Calculated properties

DFT-r2SCAN gives an O atom (bonded to 3 In; to 3 In and 1 Zn without the defect; 3.64 Å from the defect) at an O vacancy (charge +2; the missing O was bonded to 2 In and 1 Zn; nearest metals In at 2.0 Å, In at 2.1 Å, Zn at 2.8 Å, Zn at 3.5 Å and Ga at 3.6 Å) in amorphous-phase InGaZnO4 (remark: such values missed their lab check; a learned potential made the glass; includes a lasting rearrangement of the glass) a ¹⁷O QCC (C_Q) of 2.25 MHz and an asymmetry ηQ of the quadrupole coupling tensor of 0.33.